Formula	Space group	Case	Method	Surface energy γ [J/m2]
monoclinic yttrium zirconium nitride (Y3Zr2N4)	C2/m, no. 12	(31-2) facet	DFT (r2SCAN)	1.26